DFT results

Tl2HBr3 (C2/c) by HSE06 hybrid DFT -> theoretical minimum direct band gap 3.31 eV, theoretical Eg^SOC 3.05 eV, theoretical smallest same-k valence-to-conduction gap with SOC 3.05 eV
NaI·H2O (Pmma, No. 51) by HSE06 hybrid DFT -> theoretical minimum direct band gap 4.86 eV, theoretical Eg^SOC 4.57 eV, theoretical smallest same-k valence-to-conduction gap with SOC 4.59 eV
LiNpF4 (C2/c, No. 15) by HSE06 hybrid DFT -> theoretical minimum direct band gap 4.03 eV
Sr3B6O11(OH)2 (P-1) by HSE06 hybrid DFT -> theoretical minimum direct band gap 6.93 eV, theoretical Eg^SOC 6.93 eV
Ca2ZnSnF8 (P2/m, No. 10) by HSE06 hybrid DFT -> theoretical minimum direct band gap 5.21 eV, theoretical Eg^SOC 4.44 eV, theoretical smallest same-k valence-to-conduction gap with SOC 5.18 eV
FrNbS4 (C2/c, No. 15) by r²SCAN+rVV10 -> theoretical minimum direct band gap 1.16 eV, theoretical Eg^SOC 1.15 eV, theoretical smallest same-k valence-to-conduction gap with SOC 1.15 eV
Bi2Ti2O7 (Ima2) by r2SCAN meta-GGA -> theoretical minimum direct band gap 3.02 eV, theoretical Eg^SOC 2.75 eV; vs measured: Bi2Ti2O7 (Fd-3m): band gap = 2.9 eV (powder); Bi2Ti2O7 (pyrochlore, Fd-3m): band gap = 2.8 eV (approximate)
TlBi(SeO4)2 (R-3, No. 148) by HSE06 hybrid DFT -> theoretical minimum direct band gap 4.60 eV, theoretical Eg^SOC 4.01 eV, theoretical smallest same-k valence-to-conduction gap with SOC 4.01 eV